Simulation summary

## Zr6PtZn5 (Immm)
r2SCAN meta-GGA results
number of electrons in occupied 4d states per Zr atom: 3.4
occupied Zr 4d band centre relative to EF: -2.04 eV
number of electrons in occupied 5d states per Pt atom: 8.9
occupied Pt 5d band centre relative to EF: -4.06 eV
number of electrons in occupied 3d states per Zn atom: 9.9
occupied Zn 3d band centre relative to EF: -7.49 eV

## TaCaCsS₄ (P2₁/m, monoclinic)
r2SCAN+rVV10 results
me* (DOS): 2.3 m₀
effective conduction band density of states (300 K): 8.9e+19 cm⁻³
energy separation to the next conduction band: 0.24 eV
valence-band hole effective mass: 1.5 m₀
valence-band density-of-states effective mass: 3.5 m₀
300 K effective density of valence-band states NV: 1.6e+20 cm⁻³

## Tl3BiPa2O9 (P-3m1)
r2SCAN shifted to the HSE06 gap results
n∞: 2.41
optical permittivity ε_opt: 5.80
optical constant n at 589 nm: 2.71
birefringence Δn at long wavelengths: 0.009
birefringence Δn at 589 nm: 0.040
direct optical absorption onset E_onset at 1 μm⁻¹: 2.12 eV

## K2MnSe2 (Ibam)
r2SCAN+rVV10 shifted to the HSE06 gap results
n∞: 2.03
optical permittivity ε_opt: 4.14
optical constant n at 589 nm: 2.14
birefringence Δn at long wavelengths: 0.102
birefringence Δn at 589 nm: 0.128
Abbe value: 13

## K₃PO₄ (Pnma, orthorhombic)
r2SCAN meta-GGA results
me* (DOS): 0.56 m₀
effective conduction band density of states (300 K): 1.1e+19 cm⁻³
energy separation to the next conduction band: 0.80 eV
valence-band hole effective mass: 13 m₀
valence-band density-of-states effective mass: 11 m₀
300 K effective density of valence-band states NV: 9.7e+20 cm⁻³

## Np₃URb₃Se₈ (R-3m, rhombohedral)
r2SCAN+rVV10 results
valence-band hole effective mass within the ab plane: 1.8 m₀

## Mo₂GaAgO₈ (P-3m1, trigonal)
r2SCAN shifted to the HSE06 gap results
n∞: 1.98
optical permittivity ε_opt: 3.92
optical constant n at 589 nm: 2.03
birefringence Δn at long wavelengths: 0.026
birefringence Δn at 589 nm: 0.022
Abbe value: 29

## Ni3CuSi6 (R-3m)
r2SCAN meta-GGA results
avg. Bader charge (Ni): -1.04 e
avg. Bader charge (Cu): -0.03 e
avg. Bader charge (Si): 0.52 e

## Cs5BiH2 (Cmcm)
r2SCAN+rVV10 results
closest Cs–H contact distance: 3.00 Å
closest Cs–Bi contact distance: 3.84 Å

## BeZnGe₂N₄ (I-4, tetragonal)
r2SCAN meta-GGA results
Bader volume averaged over Zn sites: 10.0 Å^3
Bader volume averaged over Be sites: 1.6 Å^3
Bader volume averaged over Ge sites: 8.5 Å^3
Bader volume averaged over N sites: 13.3 Å^3

## Cs3Sr2USe6 (C2/m)
r2SCAN+rVV10 results
me* (DOS): 7.1 m₀
effective conduction band density of states (300 K): 4.7e+20 cm⁻³
energy of the next same-spin conduction band above the lowest conduction band: 0.00 eV
valence-band density-of-states effective mass: 20 m₀
300 K effective density of valence-band states NV: 2.3e+21 cm⁻³
valence-band separation Ev1 − Ev2 within the VBM spin channel: 0.22 eV

## SrSb₂S₄ (P2₁/c, monoclinic)
r2SCAN+rVV10 results
closest Sb–S contact distance: 2.40 Å
closest Sr–S contact distance: 2.97 Å

## V₃MgY₄O₁₂ (P-1, triclinic)
r2SCAN+U results
stiffness matrix element C24: -0.9 GPa
stiffness matrix element C25: -1.8 GPa
stiffness matrix element C26: 9.1 GPa
stiffness matrix element C34: 9.7 GPa
stiffness matrix element C35: 4.3 GPa
stiffness matrix element C36: 2.9 GPa

## GaPtLa (P-6m2, hexagonal)
r2SCAN meta-GGA results
closest Pt–Ga contact distance: 2.56 Å
closest La–Pt contact distance: 3.26 Å

## CuPt₃La₂Si₄ (P-4m2, tetragonal)
r2SCAN meta-GGA results
unscreened Drude plasma energy: 4.71 eV
smallest principal value of unscreened ħω_p: 3.34 eV
lowest bulk plasmon energy: 15.69 eV
solar absorptance of an opaque sample: 44 %
daylight transmission at 10 nm thickness: 36 %
width of the hyperbolic frequency range: 0.00 eV

## TaBaAsO₆ (P312, trigonal)
r2SCAN meta-GGA results
dE_g/dP: 9.9 meV/GPa
calculated band gap volume deformation potential: -0.96 eV
calculated direct-gap volume deformation potential aV: -0.96 eV
modulus of hydrostatic compression: 97.2 GPa

## AuRhLa (Pmma, orthorhombic)
r2SCAN meta-GGA results
DOS at the Fermi level: 0.58 per eV per atom

## Ir₆ScSi₄ (P-6m2, hexagonal)
r2SCAN meta-GGA results
bulk elastic modulus: 265 GPa

## Mn₆C₂N (P-31m, trigonal)
r2SCAN meta-GGA results
DOS at the Fermi level: 0.53 per eV per atom

## MnAg₃F₇ (Cm, monoclinic)
r2SCAN+U results
bulk elastic modulus: 57 GPa

## ZnZrMgSc (P4mm, tetragonal)
r2SCAN meta-GGA results
number of electrons in occupied 3d states per Sc atom: 2.1
occupied Sc 3d band centre relative to EF: -1.33 eV
number of electrons in occupied 4d states per Zr atom: 3.5
occupied Zr 4d band centre relative to EF: -1.36 eV
number of electrons in occupied 3d states per Zn atom: 9.9
occupied Zn 3d band centre relative to EF: -7.23 eV

## Ga₃Pd₂Rh (P4/mmm, tetragonal)
r2SCAN meta-GGA results
L* value: 75
a* value: 6
b* coordinate in CIELAB colour space: 9
C*ab: 10

## Al₅Mn₆V (Immm, orthorhombic)
r2SCAN meta-GGA results
unscreened plasma frequency: 3.96 eV
rms electron group velocity at EF: 3.90 ×10⁵ m/s
electrical resistivity times electron MFP: 14.5 ×10⁻¹⁶ Ω m²
lowest free-carrier plasma energy: 3.46 eV
maximum plasma frequency: 4.22 eV
ρλ product along the best axis: 12.7 ×10⁻¹⁶ Ω m²

## Ir₄Co₃Fe₂ (C2/m, monoclinic)
r2SCAN meta-GGA results
formation energy: -0.01 eV/atom